Simulation summary

compound, system, functional, net spin on the atom (in its Voronoi cell) [electrons]
hafnon (HfSiO4), "F(O)–V(O) complex, charge -2, spin 1/2, about Cs symmetry, nucleus: Hf with 7 O at 2.20 to 2.72 Å and 1 Si at 2.51 Å, with the most spin", DD-PBE0 on HSE06 geometries, 0.449